Computed values

| compound | system | method | effective coordination number around N | mean interatomic distance from N to its bonded neighbors [Å] |
|---|---|---|---|---|
| GaN in the NaCl (B1) structure containing 16.7% beryllium and 16.7% titanium on the metal sites | stress-free, one quasi-random Ga32Be8Ti8N48 cell | r²SCAN+rVV10 | 4.6 | 2.003 |